Simulation summary

When HfZrTiS4Se2 (Cm) is calculated with r2SCAN+D3(BJ), the directionally averaged hole effective mass (harmonic mean) is 0.298 m0 and the mixing energy relative to Hf2TiS4Se2 and Zr2TiS4Se2 in the Cm structure is -0.826 meV atom⁻¹.
We ran DFT (r2SCAN) on monoclinic ordered Hf0.5Ti1.5Pd2InSb (No. 5) and found that its directionally averaged hole effective mass (harmonic mean) is 0.885 m0.
When Bi2PoSe2 (R3m) is calculated with vdW-DF-C09 (remark: doubtful: the gap is so narrow that the bands may be inverted), the directionally averaged hole effective mass (harmonic mean) is 0.191 m0.
When MgHgTe2 (I-42d) is calculated with DFT (PBEsol), the directionally averaged hole effective mass (harmonic mean) is 0.195 m0, the modulus of rigidity (Hill average) is 12.53 GPa, the E_Hill is 33.93 GPa, the c11 is 48.02 GPa and the c12 is 33.28 GPa.
We ran DFT (PBEsol) on monoclinic Li3Al2GaO6 (No. 8) (remark: doubtful) and found that its directionally averaged hole effective mass (harmonic mean) is 1.397 m0.
When BaSrScBiO6 (R3) is calculated with SOGGA, the directionally averaged hole effective mass (harmonic mean) is 2.961 m0.
When a nanosheet of rhombohedral AlCl3 (aluminum chloride) (No. 148) (number of layers: 3) is calculated with r2SCAN+D3(BJ) (remark: doubtful), the directionally averaged hole effective mass (harmonic mean) is 2.017 m0.
We ran DFT (r2SCAN) on monoclinic CuCoS2 (No. 11) and found that its directionally averaged hole effective mass (harmonic mean) is 1.022 m0, its modulus of rigidity (Hill average) is 36.20 GPa, its E_Hill is 97.82 GPa, its Voigt-Reuss-Hill Poisson ratio ν_VRH is 0.351, its polycrystalline P-wave velocity is 5.711 km/s and its polycrystalline transverse sound velocity is 2.734 km/s.